DFT results

Crystal & Space group & Case & Theory & Result \\
\hline
Y4Cu33 & P-3m1 & (0001) surface & r2SCAN & surface energy 1.37 J/m2 \\
Ti9GeS16 & C2/m, monoclinic & - & r2SCAN & density 3.38 g/cm³; energy above competing phases 22 meV/atom; cohesive energy 5.06 eV/atom; states at Fermi level 0.49 per eV per atom \\
Ni6Mo2Sb2O17 & P-1 & - & r2SCAN+U+rVV10 & net moment 0.00 μB/atom \\
TaFeSi2 & Pbam & (121) surface & r2SCAN & surface energy 2.14 J/m2 \\
Zr3O3N2 & Cmc2_1, orthorhombic & - & r2SCAN & net moment 0.00 μB/atom \\
Ni2SiP & Pnma, orthorhombic & - & r2SCAN & volume 12.3 Å³/atom \\
K2BeF4 (potassium tetrafluoroberyllate) & Pnma, orthorhombic & - & PBEsol & energy of formation -3.08 eV/atom \\
Bi2Te3O12 & C2/c, monoclinic & - & r2SCAN & net moment 0.00 μB/atom \\